First-principles data

When ordered Hf₀.₅Zr₂.₅Ti₂Si₃ [Amm2] (+2% biaxial strain in the (001) plane) is calculated with PBE, the longest distance from Si to its first shell of neighbours is 3.172 Å and the strain normal to the (001) plane is -1.057 %.
We ran PBEsol on CGeSi₂ [Pm] (at 4.5 GPa) and found that its longest distance from Si to its first shell of neighbours is 2.357 Å and its change in volume is -3.387 %.
When MoSi₆W₂ [C222] (+2.4% biaxial strain in the (100) plane) is calculated with PBEsol, the longest distance from Si to its first shell of neighbours is 2.740 Å and the strain normal to the (100) plane is -1.135 %.
When ordered W₀.₇₅Mo₀.₂₅Si₂ [C2/m] (-1.5% biaxial strain in the (010) plane) is calculated with PBEsol, the longest distance from Si to its first shell of neighbours is 2.621 Å and the strain normal to the (010) plane is 0.509 %.
We ran r²SCAN on ordered WSi₁.₅Ge₀.₅ [Amm2] (+2.4% biaxial strain in the (001) plane) and found that its longest distance from Si to its first shell of neighbours is 2.717 Å and its strain normal to the (001) plane is -0.771 %.
We ran r²SCAN on C54 Si₂Ti (at 3 GPa) and found that its longest distance from Si to its first shell of neighbours is 2.771 Å and its change in volume is -1.945 %.
When Hf4Sn2SiGeO16 [Pmmm] (-0.5% uniaxial strain along [010]) is calculated with PBE, the longest distance from Si to its first shell of neighbours is 1.923 Å and the mean transverse strain is 0.091 %.
When ordered Hf₀.₅Ti₀.₅Si₂ [Amm2] (-1.2% uniaxial strain along [100]) is calculated with PBEsol, the longest distance from Si to its first shell of neighbours is 2.779 Å and the mean transverse strain is 0.356 %.
We ran PBEsol on ordered Sn₀.₅Si₀.₅O₂ [Cmmm] (-2% biaxial strain in the (001) plane) and found that its longest distance from Si to its first shell of neighbours is 1.873 Å and its strain normal to the (001) plane is 1.446 %.
When ordered Si₀.₅Ge₀.₅ [Pmma] (-0.5% biaxial strain in the (001) plane) is calculated with PBE, the longest distance from Si to its first shell of neighbours is 2.419 Å and the strain normal to the (001) plane is 0.361 %.
We ran PBEsol on MnP-type NiSi [Pnma] (at 5 GPa) and found that its longest distance from Si to its first shell of neighbours is 2.636 Å and its change in volume is -2.578 %.
We ran PBEsol on CoNi₃Si₈ [C2/m] (+1.5% uniaxial strain along [010]) and found that its longest distance from Si to its first shell of neighbours is 2.684 Å and its mean transverse strain is -0.412 %.
We ran PBEsol on NbW2Si6 [C222] and found that its longest distance from Si to its first shell of neighbours is 2.733 Å.
When ordered Si₁.₅Ge₀.₅C [Cm] (+0.75% biaxial strain in the (001) plane) is calculated with r²SCAN, the longest distance from Si to its first shell of neighbours is 1.996 Å and the strain normal to the (001) plane is -0.512 %.
When CoPdSi₂ [P2₁] (+3% biaxial strain in the (100) plane) is calculated with PBEsol, the longest distance from Si to its first shell of neighbours is 3.096 Å and the strain normal to the (100) plane is -3.210 %.
We ran r²SCAN on AuSi2N3 [Cmc21] and found that its longest distance from Si to its first shell of neighbours is 1.783 Å.